DFT results

Formula, Space group, Method, Single-layer strain on separation from the parent crystal [%], Bulk layer spacing d [Å], Closest interlayer contact distance [Å]
NiSe (nickel monoselenide), R-3m, r²SCAN+rVV10, 0.2, 6.07, 3.54
barium magnesium phosphide BaMgP, P4/nmm, r²SCAN+rVV10, -0.4, 10.29, 4.99
ZnGeSe2, P3m1, r²SCAN+rVV10, -1.8, 6.82, 3.16
strontium cobalt silicide SrCoSi, P4/nmm, r²SCAN+rVV10, 0.0, 8.96, 4.49
Ba2AuZn intermetallic, R3m, r²SCAN+rVV10, 0.4, 8.33, 4.93
lithium carbide LiC12, P6/mmm, r²SCAN+rVV10, 0.0, 6.95, 3.24
Sr6RhPt intermetallic, Amm2, r²SCAN+rVV10, 0.0, 6.93, 4.32
LaIBrF, R3m, r²SCAN+rVV10, 0.0, 7.43, 4.07